First-principles data

crystal  system  method  minimum Cu–Cu bond length [angstrom]  Cu-Cu bond length (max) [angstrom]
clean (111) surface of copper  surface Cu atom (bonded to 12 Cu; 2.0 Å below the surface's top heavy atom; one of 16 alike)  r²SCAN+rVV10  2.50  2.52